[rev-vdW-DF2 with spin-orbit coupling] SeMoS/SMoSe bilayer of Janus MoSSe in the AbA BcB configuration, under 4 GPa of vertical compressive stress, atomic planes lettered upward, capitals mark anions (remark: not checked against measurements): energy difference between the two topmost valence bands at K = 135 meV, change in average atomic-site electrostatic potential from the bottom layer to the top layer = -123.7 mV
[HSE06 on r2SCAN+rVV10 geometries] SeWS/SWSe bilayer of Janus WSSe in the AbA BcB configuration, biaxial strain ε = -4%, site order: bottom to top, uppercase = anion (remark: not checked against measurements): energy difference between the two topmost valence bands at K = 50 meV, change in average atomic-site electrostatic potential from the bottom layer to the top layer = -45.8 mV